Computed values

r²SCAN run on C1 Ge6 (space group C2/m, #12) finished: electronic DOS in a window of about ±0.4 eV centered on the Fermi energy = 0.054 states/eV per atom